* monoclinic SrCaTi2SnO8 in Cm: rigid-ion Morse (force field) (remark: without LO-TO splitting) top zone-centre optical mode 791 cm⁻¹